## GeI3 in R-3, No. 148
r2SCAN+rVV10 results
E_f: -0.1 eV/atom

## Ba3CaP2Cl2 in Cm
G0W0 with the Bethe-Salpeter equation (from r2SCAN) results
calculated Eg^opt (G0W0+BSE): 2.05 eV
lowest direct exciton energy (G0W0+BSE): 2.11 eV
calculated electron–hole binding energy counted in the optical gap E_opt: 0.32 eV

## Cu2ZnGeSe4 in P-42m
HSEsol results
calculated E_gap: 0.2 eV
measured: Cu2ZnGeSe4 (phase not stated): band gap 1.6 eV (direct)

## kieserite (MgSO4·H2O)
evGW0 results
calculated E_gap: 10.1 eV

## Li3Be2V2F13 in P312
r2SCAN results
remark: the magnetic order is undecided
net spin moment: 0.2 μB/atom

## Mg2Ni4GaSn in P4/mmm, No. 123
r2SCAN results
E_f: -0.3 eV/atom

## PbRhO3 in Fd-3m, No. 227, spin-restricted
r2SCAN results
E_f: -1.0 eV/atom

## Be3P2 in P4_2/nmc, No. 137
r2SCAN results
calculated direct gap Eg^dir: 1.13 eV